Computed values

[r²SCAN+rVV10] melt-quenched amorphous La₀.₄₄Hf₀.₂₈Sr₀.₂₈O₁.₅ (remark: a learned potential made the glass): density = 6.539 g/cm3, modulus of elasticity in tension = 84.1 GPa, mean cationic coordination number ⟨CN⟩ = 6.29, average nearest-neighbor bond length = 2.392 Å, formation energy = -3.57 eV atom⁻¹
[DFT (r2SCAN)] amorphous Ta59Y22Al19 oxide (remark: a learned potential made the glass): static dielectric constant = 16.2